DFT results

We ran PET-MAD-S 1.6 (machine-learned potential) on LiNa₂H₂At [#139] and found that its alloy formation enthalpy from the I4/mmm parent compounds Na₃H₂At and Li₃H₂At is -14.11 meV per atom.